Computed values

Gd-Ni compound GdNi5 (space group No. 191) | WC | density of states within about 0.2 eV of the Fermi level: 1.175 states/eV per atom | spin polarisation near the Fermi level: -4.78 %
hafnium titanium selenide HfTiSe4 (space group No. 65), +4.5% uniaxial strain along [100] | PBEsol | density of states within about 0.2 eV of the Fermi level: 0.138 states/eV per atom | energy relative to the unstrained cell: 19.38 meV/atom | uniaxial stress, positive in tension: 5.724 GPa
In2GaTe2Se (space group No. 156), -4.5% biaxial strain in the (0001) plane, other dimensions held | LDA | density of states within about 0.2 eV of the Fermi level: 0.386 states/eV per atom
TaPF (space group P3m1) | r2SCAN+rVV10 | density of states within about 0.2 eV of the Fermi level: 0.602 states/eV per atom | mean Fermi velocity: 3.998 10⁵ m/s
1T-platinum diselenide (space group No. 164), -3% biaxial strain in the (0001) plane | LDA+SOC | density of states within about 0.2 eV of the Fermi level: 0.260 states/eV per atom
molybdenum mononitride (MoN) (space group No. 194), +1% biaxial strain in the (0001) plane | PBEsol | density of states within about 0.2 eV of the Fermi level: 0.378 states/eV per atom | energy relative to the unstrained cell: 4.425 meV/atom | mean in-plane stress, positive in tension: 6.998 GPa
titanium rhenium telluride TiReTe4 (space group No. 187), at 2 GPa | rev-vdW-DF2 | density of states within about 0.2 eV of the Fermi level: 0.744 states/eV per atom | spin polarisation near the Fermi level: 2.25 %
TaNbS2Se2, freestanding sheet, -0.8% biaxial strain in its plane | AM05 | density of states within about 0.2 eV of the Fermi level: 0.524 states/eV per atom | energy relative to the unstrained cell: 1.590 meV/atom | mean in-plane stress, positive in tension: -0.873 N/m